Calculated properties

According to PBE+D3, Ge3Si3N8 in P-6 (+2% biaxial strain in the (0001) plane) has a V/N of 11.9 A^3/atom.